Computed values

La2Zn6Ge3 (P-62m, No. 189), (11-21) facet, a half layer of Zn termination above Ge and, on the other side, a half layer of Zn termination above 4 Zn / DFT-r2SCAN / mean surface energy: 1.02 J/m² / mean tensile surface stress averaged over directions: 1.1 N/m
Pr5Si2O8(SeO3)3F (P-1), P on Si's site, site 2i at 0.12 0.72 0.38 / r²SCAN with HSE06 band edges / emission width at 300 K (hole capture at charge 0): 0.88 eV
BiCu2O4 (I4_1/a, No. 88), (211) facet, Cu termination above O, from the bulk band edges / DFT-r2SCAN / electron affinity: 5.2 eV
ZrGe0.9Si0.1O4 (I4_1/a, No. 88), configurationally random alloy / DFT-HSE06 / calculated band gap with spin-orbit coupling: 5.80 eV / calculated least direct gap: 6.02 eV / calculated gap bowing: 0.14 eV
NbRh (Pmma, No. 51), (100) facet, NbRh termination above NbRh / DFT-r2SCAN / work function: 4.3 eV
MgHgO2 (R-3m, No. 166), N at the O position, host decomposition products as atomic reservoirs / r²SCAN with HSE06 band edges / formation energy with Fermi level at valence band top (charge +1): 3.75 eV / formation energy with Fermi level at valence band top (charge 0): 4.88 eV / formation energy with Fermi level at valence band top (charge -1): 7.28 eV
Li4TaNb3O12 (R3), N on O's site, site 9b at 0.01 0.38 0.97 / DFT-HSE06 / transition level above valence band (+3/+2): 2.07 eV / transition level below conduction band (+3/+2): 3.03 eV
(Bi0.9585Ir0.0415)2Te3 (R-3m, No. 166), configurationally random alloy / r²SCAN+rVV10 / volume: 35 Å³/atom
h-YInO3, Zr at the Y position, at (0, 0, 0) on Wyckoff site 2a, growth optimized to form this defect / r²SCAN with HSE06 band edges / formation energy with Fermi level in mid gap: -0.77 eV
sillenite Bi12SiO20, (110) facet, Bi termination above 3 O / DFT-r2SCAN / outer atoms move out from slab middle (Bi): -0.30 Å
MgRu2Ga2 (P4/mbm, No. 127), (210) facet, a half layer of Mg termination above Ga / DFT-r2SCAN / work function: 4.1 eV
Hf5Al3N (P63/mcm), dilute Ni solute / DFT-r2SCAN (remark: it replaces Hf; with a chemical potential of -0.28 eV for the replaced atom) / heat of solution from its element: -0.27 eV
CoPSe (Pbca, No. 61), (010) facet, Se termination above CoP, from the bulk band edges / DFT-r2SCAN / ionization energy: 5.6 eV
HfTiO4 (P2/c, No. 13), O self-interstitial / DFT-HSE06 / transition level above valence band (+2/0): 0.97 eV / transition level below conduction band (+2/0): 3.86 eV / transition level above valence band (0/-2): 2.31 eV / transition level below conduction band (0/-2): 2.52 eV
HfSiO4 (I41/amd), Ti on Hf's site next to a vacancy of Hf / PBE0 (remark: the host may rearrange around Ti_Hf–v_Hf(+2); the host may rearrange around Ti_Hf–v_Hf(+1)) / transition level above valence band (+2/+1): 1.13 eV
WCoP (Pnma, No. 62), neutral P vacancy, P-rich regime / DFT-r2SCAN / unrelaxed formation energy: 3.43 eV / change of net moment: 0.0 μB